Computed values

* HgMg<sub>2</sub>S<sub>2</sub>Se (space group Cm): DFT-PBE (remark: doubtful) direction-averaged hole mass m<sub>h</sub> (harmonic mean) 0.461 m_0
* CuAgO (space group Cmcm), (100)-plane biaxial strain: -3%: DFT-PBEsol direction-averaged hole mass m<sub>h</sub> (harmonic mean) 0.959 m_0, energy relative to the unstrained structure 8.713 meV atom⁻¹, average in-plane stress (tensile positive) -3.650 GPa
* Mo<sub>4</sub>SSe<sub>5</sub>Te<sub>2</sub> (space group Pm), -2.25% axial strain in the [010] direction: revTPSS direction-averaged hole mass m<sub>h</sub> (harmonic mean) 1.310 m_0
* Sc2H3P3O9 (space group P63/m): DFT-PBE (remark: doubtful) direction-averaged hole mass m<sub>h</sub> (harmonic mean) 7.364 m_0
* Sc<sub>3</sub>BAlN<sub>5</sub> (space group Cm): DFT-PBE direction-averaged hole mass m<sub>h</sub> (harmonic mean) 0.627 m_0
* lanthanum gallium oxide (space group Imma), +0.75% axial strain in the [001] direction: PBE+D3 (remark: doubtful) direction-averaged hole mass m<sub>h</sub> (harmonic mean) 1.503 m_0
* SnPbCs<sub>2</sub>I<sub>6</sub> (space group P4/m), 2 GPa: DFT (LDA) (remark: doubtful: the gap is so narrow that the bands may be inverted) direction-averaged hole mass m<sub>h</sub> (harmonic mean) 0.059 m_0
* Ga<sub>5</sub>InN<sub>6</sub> (space group Cm): DFT-PBEsol direction-averaged hole mass m<sub>h</sub> (harmonic mean) 0.390 m_0
* Zr<sub>2</sub>LaKO<sub>6</sub> (space group Amm2): DFT-PBE direction-averaged hole mass m<sub>h</sub> (harmonic mean) 1.458 m_0
* In$_2$GaAlO$_6$ (space group R3): WC direction-averaged hole mass m<sub>h</sub> (harmonic mean) 1.956 m_0
* Sn<sub>4</sub>ZrHfS<sub>12</sub>, sheet, uniaxial ε = +2% along the shortest lattice translation: DFT-PBE direction-averaged hole mass m<sub>h</sub> (harmonic mean) 0.419 m_0, energy relative to the unstrained structure 3.007 meV atom⁻¹, in-plane uniaxial stress (+ tensile, − compressive) 1.291 N/m
* GeHfO<sub>4</sub> (space group P-3m1), P3m1 ordered phase, 38% dissimilar pairs: DFT-PBEsol (remark: doubtful) direction-averaged hole mass m<sub>h</sub> (harmonic mean) 1.526 m_0